orthorhombic Ni₂BaAs₄ (Fddd) by r²SCAN → formation enthalpy -0.56 eV atom⁻¹
tetragonal Pd₆Li₂B (P4/mmm) by r²SCAN → density ρ 8.63 g/cm^3, decomposition energy ΔEd (compound minus competing phases) 61 meV/atom, crystal binding energy relative to isolated atoms 4.09 eV atom⁻¹, density of states at the Fermi level 0.58 per eV per atom
zinc-blende InAs (F-43m) by r²SCAN+rVV10 → bulk modulus B 60 GPa [measured: bulk modulus = 61 GPa]
tetragonal CuNbGe (P4/nmm) by r²SCAN → mean atomic volume 14.7 Å³/atom